First-principles data

## TiSiC2 [P63mc], P substituting for C (next to 1 Si and 3 Ti), 1 in 16
PBE0 results
calculated E_LUMO − E_HOMO: 1.398 eV
net spin magnetization integrated over the cell: 1 μ_B
largest local magnetic moment (spin contribution): 0.175 μ_B

## zinc-blende GaSb [F-43m]
PBE+D3(BJ) results
calculated E_LUMO − E_HOMO: 0.069 eV

## InGa2AlSb4 [Pmm2], neutral Sb vacancy (next to 2 Ga and 2 In), under -1.6% of biaxial strain in the (001) plane ({001} on the underlying tetragonal axes), 32-atom cell
GGA-PBEsol results
calculated E_LUMO − E_HOMO: 0.000 eV

## Al4PN3 [P-43m]
GGA-PBE results
calculated E_LUMO − E_HOMO: 0.000 eV

## ScCu2InO4 [P-3m1], Zn substituting for Cu, 25% Zn
BLYP results
calculated E_LUMO − E_HOMO: 0.000 eV

## SnSiGe2 [I-42d]
GGA-PBE results
calculated E_LUMO − E_HOMO: 0.088 eV

## GeSi5N8 [I-4], neutral native N interstitial (N_i), 28-atom cell
PBE0 results
calculated E_LUMO − E_HOMO: 3.033 eV
net spin magnetization integrated over the cell: 1 μ_B
largest local magnetic moment (spin contribution): 0.205 μ_B

## CuHgSBr [Pmma], Se at the Br position (SeBr) (site 1 of 2), 25% Se
GGA-PBEsol results
calculated E_LUMO − E_HOMO: 0.000 eV
calculated largest energy gap near the Fermi level: 0.783 eV

## Nb6AsP5 [Cm], Ti at the Nb position (TiNb) (site 4 of 6), 1 in 18
GGA-PBE results
calculated E_LUMO − E_HOMO: 0.000 eV

## stannite-type CZTS
PBEsol+D3 results
calculated E_LUMO − E_HOMO: 0.189 eV

## GaAl3P2Sb2 [R3m], Te at the P position (TeP) (next to 1 Al and 3 Ga), 25% Te
GGA-PBE results
calculated E_LUMO − E_HOMO: 0.000 eV

## WMo3S4Se4 [P3m1], As at the S position (AsS) (site 2 of 4), 6.25% As
GGA-PBEsol results
calculated E_LUMO − E_HOMO: 0.000 eV